Calculated properties

Within SCAN, EuCdSTe (space group R3m) is found to have a magnetic moment per atom of 1.75 μB/atom.

Within PBEsol, intermetallic Ag2CoSn (space group Pm) is found to have a magnetic moment per atom of 0.34 μB/atom.

Within PBE+U, manganese cobalt oxide (Mn5CoO8) (space group C2/m) is found to have a magnetic moment per atom of 0.14 μB/atom.

intermetallic RuCo (space group Pm-3m) was studied in r2SCAN, where its magnetic moment per atom equals 2.07 μB/atom.

Within PBEsol, Co5Pd2 (space group C2/m) (-1.5% biaxial strain in the (100) plane) is found to have a magnetic moment per atom of 1.29 μB/atom.

silver chromium zirconium sulfide (AgCrZrS4) (space group P2/m) was studied in PBE, where its magnetic moment per atom equals 0.43 μB/atom.

CaRuO3 (space group I4/mcm) (on the lattice of SrRuO3) was studied in PBEsol, where its magnetic moment per atom equals 0.33 μB/atom.

Ni2TiO4 (space group Fd-3m) was studied in PBE, where its magnetic moment per atom equals 0.57 μB/atom.

Heusler Co2MnSb was studied in LDA, where its magnetic moment per atom equals 1.36 μB/atom.

Within PBEsol, MnB2 (manganese diboride) (space group P6/mmm) (+1.5% isotropic strain within the (0001) plane) is found to have a magnetic moment per atom of 0.00 μB/atom. Experimentally, unstrained MnB2 (AlB2 type, P6/mmm) has a saturation moment per atom of 0.0633 μB.

Within PBE, Fe3Ni5Zn2 (space group P4/mmm) is found to have a magnetic moment per atom of 1.01 μB/atom.

Within vdW-DF-cx, rubidium chromium thallium fluoride (Rb2CrTlF6) (space group Fm-3m) is found to have a magnetic moment per atom of 0.30 μB/atom.

Within r2SCAN, LaNdCuO4 (space group I4mm) is found to have a magnetic moment per atom of 0.40 μB/atom.

ytterbium manganese antimonide (YbMn2Sb2) (space group P-3m1) (-3% isotropic strain within the (0001) plane) was studied in WC, where its magnetic moment per atom equals 0.00 μB/atom.

intermetallic TiW (space group P4/mmm) was studied in PW91, where its magnetic moment per atom equals 0.19 μB/atom.

tetrataenite (FeNi) (uniaxial [110] strain of -1%) was studied in PBEsol, where its magnetic moment per atom equals 1.56 μB/atom. In the lab, unstrained Fe0.5Ni0.5 (alloy, Fm-3m) shows a saturation moment per atom of 1.56 μB (single crystal, 300 K, disordered, volume magnetization).

Within rSCAN, InCrCN (space group P4/mmm) is found to have a magnetic moment per atom of 0.62 μB/atom.

LaFeO3 (lanthanum orthoferrite) (space group Pm-3m) (at p = 3 GPa) was studied in PBEsol, where its magnetic moment per atom equals 0.53 μB/atom. As measured, LaFeO3 (orthorhombic perovskite, Pnma) at ambient pressure has a saturation moment per atom of 0.0088 μB (single crystal, in a saturating field, weak ferromagnetic moment of canted antiferromagnet).

intermetallic MnFePd3Ni3 (space group P4mm) (-1.5% isotropic strain within the (001) plane) was studied in PBE, where its magnetic moment per atom equals 1.18 μB/atom.

NbMoCo6 (space group P-6m2) (-1.5% uniaxial strain along [0001]) was studied in LDA (VWN) (remark: doubtful), where its magnetic moment per atom equals 0.00 μB/atom.

Within LDA, Hf3V2Se8Te2 (space group P3m1) is found to have a magnetic moment per atom of 0.15 μB/atom.

Within r2SCAN, manganese tin nitride (Mn3SnN) (space group R-3m) (+0.8% isotropic strain within the (0001) plane) is found to have a magnetic moment per atom of 0.00 μB/atom. As measured, unstrained Mn3SnN (perovskite, Pm-3m) has a saturation moment per atom of 0.396 μB (ferromagnetic, per Mn atom).

bismuth iron aluminum oxide (Bi2FeAlO6) (space group R3) (+1.5% isotropic strain within the (0001) plane) was studied in PBE, where its magnetic moment per atom equals 0.50 μB/atom.

FeNbTe3 (space group P21/m) (spins ferromagnetic) was studied in PBE, where its magnetic moment per atom equals 0.38 μB/atom.